| compound | symmetry | theory | result |
|---|---|---|---|
| YBiO2Se | P21/m, No. 11 | r2SCAN shifted to the HSE06 gap with spin–orbit coupling | refractive index along the b axis at 589 nm 2.76; index of refraction at 589 nm approximately perpendicular to the bc-plane 2.79; index of refraction at 589 nm for light polarized 3° from the c-axis 2.97 |
| Ba2CdZnAs2F2 | P-4m2, No. 115 | r2SCAN shifted to the HSE06 gap | refractive index at 589 nm (E ⊥ c) 3.20; refractive index at 589 nm for light polarized along c 2.79 |
| AgInTeSe | I212121, No. 24 | r2SCAN+rVV10 shifted to the HSE06 gap | n_a(589 nm) 3.21; refractive index along the b axis at 589 nm 3.21; refractive index at 589 nm for light polarized along c 3.13 |
| Tl3Bi2Cl9 | P321, No. 150 | r2SCAN+rVV10 shifted to the HSE06 gap | refractive index at 589 nm (E ⊥ c) 2.14; refractive index at 589 nm for light polarized along c 2.15 |
| NaCu2PaCl8 | P-1, No. 2 | r2SCAN+rVV10 shifted to the HSE06 gap | index of refraction at 589 nm for light polarized 45° from the c-axis 0.72; principal refractive index at 589 nm (36° from b) 1.88; refractive index for 589 nm light polarised at an angle of 49° to the a-axis 1.89 |
| BiFe(BO3)2 | R-3, No. 148 | r2SCAN+U shifted to the HSE06 gap | refractive index at 589 nm (E ⊥ c) 2.19; refractive index at 589 nm for light polarized along c 2.12 |
| La2SiO4I2 | P-1, No. 2 | r2SCAN+rVV10 shifted to the HSE06 gap | index of refraction at 589 nm for light polarized 54° from the c-axis 1.99; principal refractive index at 589 nm (34° from b) 2.03; n_a(589 nm) 2.04 |
| InSiTe3 | C2/m, No. 12 | r2SCAN+rVV10 shifted to the HSE06 gap | refractive index along c* at a wavelength of 589 nm 3.39; n_a(589 nm) 3.98; refractive index along the b axis at 589 nm 4.09 |
| In3AsSe3 | Cm, No. 8 | r2SCAN+rVV10 shifted to the HSE06 gap | refractive index along the b axis at 589 nm 2.97; index of refraction at 589 nm for light polarized 17° from the c-axis 3.11; refractive index for 589 nm light polarised at an angle of 27° to the a-axis 3.15 |
| CdNi(SO4)2 | P-3m1, No. 164 | r2SCAN+U shifted to the HSE06 gap | refractive index at 589 nm (E ⊥ c) 1.70; refractive index at 589 nm for light polarized along c 1.73 |
| Na3Pr2TbTe6 | C2/m, No. 12 | r2SCAN+rVV10 shifted to the HSE06 gap | refractive index along c* at a wavelength of 589 nm 2.81; refractive index along the b axis at 589 nm 3.13; n_a(589 nm) 3.13 |
| NH4CN7 | P21, No. 4 | r2SCAN+rVV10 shifted to the HSE06 gap | refractive index for 589 nm light polarised at an angle of 33° to the a-axis 1.47; refractive index along the b axis at 589 nm 1.77; index of refraction at 589 nm for light polarized 22° from the c-axis 2.16 |
| NaSmSiO4 | Pnma, No. 62 | r2SCAN shifted to the HSE06 gap | n_a(589 nm) 1.72; refractive index along the b axis at 589 nm 1.70; refractive index at 589 nm for light polarized along c 1.68 |
| C6H24F2N12O10P2 | P1 | r2SCAN+rVV10 shifted to the HSE06 gap | index of refraction at 589 nm for light polarized 4° from the c-axis 1.47; refractive index for 589 nm light polarised at an angle of 13° to the a-axis 1.67; principal refractive index at 589 nm (23° from b) 1.68 |
| KNa2SbCl6 | R3, No. 146 | r2SCAN+rVV10 shifted to the HSE06 gap | refractive index at 589 nm (E ⊥ c) 1.88; refractive index at 589 nm for light polarized along c 1.85 |
| RbCu3S2 | C2/m, No. 12 | r2SCAN shifted to the HSE06 gap | refractive index along c* at a wavelength of 589 nm 2.75; n_a(589 nm) 2.95; refractive index along the b axis at 589 nm 3.13 |
| Cu10Fe2Sb4S13 | I-42m, No. 121 | r2SCAN shifted to the HSE06 gap | refractive index at 589 nm (E ⊥ c) 4.03; refractive index at 589 nm for light polarized along c 3.80 |
| LiH2Cl | Amm2, No. 38 | r2SCAN+rVV10 shifted to the HSE06 gap | n_a(589 nm) 1.44; refractive index along the b axis at 589 nm 1.48; refractive index at 589 nm for light polarized along c 1.44 |
| Rb2InP2S7 | C2/m, No. 12 | r2SCAN+rVV10 shifted to the HSE06 gap | refractive index for 589 nm light polarised at an angle of 15° to the a-axis 2.08; refractive index along the b axis at 589 nm 2.25; index of refraction at 589 nm for light polarized 35° from the c-axis 2.25 |
| Cu3SbS3 | P21/c, No. 14 | r2SCAN shifted to the HSE06 gap | refractive index for 589 nm light polarised at an angle of 5° to the a-axis 3.21; refractive index at 589 nm approximately along c* 3.37; refractive index along the b axis at 589 nm 3.50 |
| CaCu2F11 | I4/mcm, No. 140 | r2SCAN shifted to the HSE06 gap | refractive index at 589 nm (E ⊥ c) 2.54; refractive index at 589 nm for light polarized along c 1.91 |
| RbBiZnF6 | P-31c, No. 163 | r2SCAN shifted to the HSE06 gap with spin–orbit coupling | refractive index at 589 nm (E ⊥ c) 1.58; refractive index at 589 nm for light polarized along c 1.53 |
| C5H9Cl2N3 | P21/c, No. 14 | r2SCAN+rVV10 shifted to the HSE06 gap | refractive index for 589 nm light polarised at an angle of 31° to the a-axis 1.62; refractive index along the b axis at 589 nm 1.89; index of refraction at 589 nm for light polarized 58° from the c-axis 1.91 |
| C8H8N2OS | P-1 | r2SCAN+rVV10 shifted to the HSE06 gap | refractive index for 589 nm light polarised at an angle of 32° to the a-axis 1.60; principal refractive index at 589 nm (44° from b) 1.96; principal refractive index at 589 nm (46° from b) 2.37 |
| Sr2NiH5 | I4mm | r2SCAN shifted to the HSE06 gap | refractive index at 589 nm (E ⊥ c) 1.76; refractive index at 589 nm for light polarized along c 2.85 |
| BaTe3 | P-421m | r2SCAN+rVV10 shifted to the HSE06 gap | refractive index at 589 nm (E ⊥ c) 4.31; refractive index at 589 nm for light polarized along c 5.00 |
| PbFeF5 | C2/c, No. 15 | r2SCAN+U shifted to the HSE06 gap | index of refraction at 589 nm for light polarized 12° from the c-axis 1.66; refractive index along the b axis at 589 nm 1.68; refractive index for 589 nm light polarised at an angle of 33° to the a-axis 1.72 |
| CaCuTi(PO4)3 | R3c | r2SCAN shifted to the HSE06 gap | refractive index at 589 nm (E ⊥ c) 2.39; refractive index at 589 nm for light polarized along c 2.45 |
| RbAgScCl6 | C2, No. 5 | r2SCAN+rVV10 shifted to the HSE06 gap | refractive index for 589 nm light polarised at an angle of 38° to the a-axis 1.61; index of refraction at 589 nm for light polarized 42° from the c-axis 2.04; refractive index along the b axis at 589 nm 2.24 |
| K2Ti2Sn2O7 | P-3m1, No. 164 | r2SCAN shifted to the HSE06 gap | refractive index at 589 nm (E ⊥ c) 2.10; refractive index at 589 nm for light polarized along c 1.92 |
| TlAg2AsO4 | I-42m, No. 121 | r2SCAN shifted to the HSE06 gap | refractive index at 589 nm (E ⊥ c) 2.19; refractive index at 589 nm for light polarized along c 2.15 |
| Cu2HgSiTe3S | Cm, No. 8 | r2SCAN+rVV10 shifted to the HSE06 gap | refractive index for 589 nm light polarised at an angle of 23° to the a-axis 3.56; refractive index along the b axis at 589 nm 3.86; index of refraction at 589 nm for light polarized 13° from the c-axis 3.82 |